fluorinated β-phase Ga2O3(010) with 11.6 F per square nanometre, reaction Ga* + 3 F* + PMe3(g) → Ga vacancy + GaF3(PMe3)(g) at a top Ga atom (originally bonded to 3 F and 2 O), 1.37 nm² cell; ωB97M-V//r²SCAN+rVV10 (remark: not checked against measurements; the surface is metastable, as it has a lower form); energy change of the overall reaction per etched atom: 3.21 eV
methylated amorphous SiO2 (a model of SiOCH), with 2.8 Si-CH3 and 1.4 OH per nm², reaction OH* + imidazole → N2C3H3* + H2O, 1.45 nm² cell, gas at 10 Pa; transition-state theory on rev-vdW-DF2//r²SCAN+rVV10 (remark: this method missed its lab check on sticking probabilities; one patch of a glass that a learned potential made; the slab may have a lower form); log10 of the site-normalised net rate (s⁻¹) at 150 °C, parallel reactions not considered: -15.8; log10 of the site-normalised net rate (s⁻¹) at 250 °C, parallel reactions not considered: -12.8; log10 of the site-normalised net rate (s⁻¹) at 350 °C, parallel reactions not considered: -10.8; log10 of the site-normalised net rate (s⁻¹) at 450 °C, parallel reactions not considered: -9.4
bare Rh(111) slab, C atom (bonded to 3 F, and to Rh of the surface) of intact adsorbed CF3, coverage 1.01 per nm²; r²SCAN ΔSCF on r²SCAN+rVV10 geometries (remark: its lab check passed, but had no case like this); C 1s core-electron binding energy (CEBE) from EF on a scale anchored to one measured line: 289.23 eV
am-InGaZnO4, In atom (bonded to 6 O; 2.68 Å from the defect) at interstitial H (charge -1; as a hydroxyl; nearest metals Ga at 2.5 Å, Ga at 2.7 Å, In at 2.7 Å, Zn at 2.7 Å and Ga at 2.8 Å); DFT-r2SCAN (remark: such values missed their lab check, which had only other elements; a learned potential made the glass; it may ionize in a larger cell; metals trap two of the electrons, and in HSE06 such forms are almost never as stable as charge +1; includes a lasting rearrangement of the glass); nuclear quadrupole interaction constant C_Q(¹¹⁵In): 140 MHz; quadrupolar asymmetry parameter ηQ: 0.83